First-principles data

| crystal | space group | method | remark | energy of formation [eV per atom] | lab value |
|---|---|---|---|---|---|
| trigonal GaAl5N6 | No. 156 | PET-MAD-S 1.6 (machine-learned potential) | - | -1.48 | - |
| trigonal K2Sn2PSb | No. 156 | DFT-PBE | - | -0.33 | - |
| cubic SrWO3 | No. 221 | DFT (LDA) | doubtful: it includes the strain energy of another functional's geometry | -2.78 | - |
| tetragonal Ge5HfN8 | No. 82 | SevenNet-l3i5+D3(BJ) (machine-learned potential) | - | -0.34 | - |
| Na2BiSbTe4 | C2/m | PET-OMat-S (machine-learned potential) | - | -0.50 | - |
| orthorhombic WAg | No. 67 | MS2 | doubtful: it includes the strain energy of another functional's geometry | 0.34 | - |
| monoclinic HfZr5C3N3 | No. 8 | SCAN | doubtful: it includes the strain energy of another functional's geometry | -1.58 | - |
| CoSi | Fm-3m | DFT-PBEsol | - | 0.02 | CoSi (P213): formation enthalpy -100 kJ/mol, or -0.52 eV/atom (298 K) |
| orthorhombic YScPt2Ga10 | No. 47 | PET-OMat-S (machine-learned potential) | - | -0.54 | - |
| trigonal ScAl5N6 | No. 156 | DFT-PBEsol | - | -1.51 | - |
| trigonal Sn2ZnSe3 | No. 164 | DFT-PBE | - | -0.39 | - |
| Ba2FeNbO6 | P4/mmm | DFT-PBE | not the ground state | -2.61 | - |
| V6CN2 | P312 | DFT-PBEsol | - | -0.96 | - |
| BeGeAs2 | P3m1 | SCAN | doubtful: it includes the strain energy of another functional's geometry | -0.17 | - |
| CrNi2B3 | Amm2 | DFT-PBEsol | - | -0.35 | - |
| hexagonal VWN2 | No. 187 | SevenNet-0 (machine-learned potential) | - | -0.67 | - |